Calculated properties

trigonal CdNiRhF6 in P-31c; r2SCAN+U; enthalpy of formation -2.02 eV atom⁻¹
ZnCoF5 in P-1; r2SCAN+U; enthalpy of formation -2.30 eV atom⁻¹
trigonal CaRhSbO6 in P-31c; r²SCAN; enthalpy of formation -1.66 eV atom⁻¹
rhombohedral La8P3Te4Se in R-3m; r2SCAN+rVV10; enthalpy of formation -1.96 eV atom⁻¹